DFT results

Sc2CuGe2 (010) surface (#12), d_slab = 4.0 Å by HSE06 (remark: doubtful: it includes the strain energy of another functional's geometry) → surface formation energy 1.55 J m⁻²
nickel monoboride (NiB) (#63), antimony incorporated on the nickel sublattice, 1 out of 12 by SOGGA → near-Fermi-level density of states (DOS, window half-width ≈ 0.4 eV) 0.451 states/eV per atom
Mg8La (110) surface (#139), d_slab = 13.6 Å by r2SCAN+SOC → WF 3.43 eV
CrPt3 (0001) surface (#194), d_slab = 4.5 Å by PBEsol → surface formation energy 2.00 J m⁻²
Sc2ZnAl3 (10-10) surface (#194), d_slab = 4.6 Å by HISS (remark: doubtful) → near-Fermi-level density of states (DOS, window half-width ≈ 0.2 eV) 0.727 states/eV per atom
cesium hexafluorosilicate (Cs2SiF6) (#225), gallium incorporated on the silicon sublattice, 1 out of 4 by LDA (remark: doubtful: it includes the strain energy of another functional's geometry) → energy of substitution 7.21 eV
AlGa4N3As2 (#1) by PBE0 → theoretical band gap 2.44 eV
TaWCN (P-6m2) by PET-OMAD-S (machine-learned potential) → lowest Γ-point phonon frequency excluding acoustic modes (imaginary reported as negative) 96.13 cm-1